Computed values

HSE run on hexagonal intermetallic Hf₃Pt₂FeAl₃ in P-62m finished: lowest optical phonon frequency at Γ (imaginary shown as negative) = -221.7 1/cm
MACE-MPA-0 (machine-learned potential) run on BaSrMnZn2As2O2 in I4mm, -0.5% biaxial strain in the (001) plane finished: atomic volume = 19 Å^3/atom